First-principles data

DFT (r2SCAN) run on O diffusion along the Σ5 (001) twist grain boundary in bcc W (remark: this method missed its lab check) finished: energy of the substitutional O above the most stable state of O there = 1.21 eV, energy of the interstitial O above the most stable state of O there = 0.00 eV